We ran LDA on HfCl3 (R-3) (remark: doubtful: it includes the strain energy of another functional's geometry) and found that its relative energy vs. the P-31m polymorph is -0.17 meV atom⁻¹.